evGW0@r2SCAN run on Mg8SSe7 (P3m1), -4.5% biaxial strain in the (0001) plane, other dimensions held finished: calculated smallest direct gap = 4.745 eV
PBEsol run on AlAg2NaF6 (#225), at 6 GPa finished: calculated smallest direct gap = 2.466 eV
DD-r2SCANH run on BaSeP2O8 (#12), -4.5% biaxial strain in the (001) plane finished: calculated smallest direct gap = 5.126 eV
PBEsol run on Al3In3Se2S4 (P1) finished: calculated smallest direct gap = 0.565 eV
HSE06 run on GaIn3N4 (#166), at 5 GPa finished: calculated smallest direct gap = 1.749 eV
MS0 run on Al2GaIn3Sb5P (#8) finished: calculated smallest direct gap = 0.549 eV
HLE17 run on InI3, 2D sheet finished: calculated smallest direct gap = 2.282 eV
SCAN0 run on Ca2ZnNSb (P21/m), +1% biaxial strain in the (100) plane finished: calculated smallest direct gap = 2.288 eV
HSE06@PBE run on orthorhombic HgO, +1.5% uniaxial strain along [100], other dimensions held finished: calculated smallest direct gap = 2.613 eV
RS-DDH run on SrLa2HfO6 (R-3) finished: calculated smallest direct gap = 6.385 eV
HSE06@PBE run on PbHfSi2O8 (#143) finished: calculated smallest direct gap = 3.588 eV
r2SCAN run on ZrLi3NaSe2S2 (#35) finished: calculated smallest direct gap = 3.499 eV
r2SCAN+rVV10 run on orthorhombic Sb2Se3 finished: calculated smallest direct gap = 1.089 eV; vs measured: smallest direct gap 1.17 eV (orthorhombic, 298 K)
HSE06 run on BiLi3O4 (#217) finished: calculated smallest direct gap = 2.923 eV, median energy of the optical transitions = 9.309 eV
GLLB-SC run on HgPbBeSe3 (#8), on the lattice of BeCdHgSe3 finished: calculated smallest direct gap = 2.387 eV
WC run on TlRbK2Cl4 (P2/m) finished: calculated smallest direct gap = 4.056 eV